Computed values

According to scattering in proportion to the density of states in r2SCAN+U with spin-orbit coupling, Tl2Ni2O7 [Fd-3m] (temperature: 900, doping: 19) has a Seebeck coefficient at 900 K and an electron concentration of 10¹⁹ cm⁻³ (scattering rate proportional to the DOS) of -610 uV/K and a Seebeck coefficient at 900 K and a hole concentration of 10¹⁹ cm⁻³ (scattering rate proportional to the DOS) of 585 uV/K.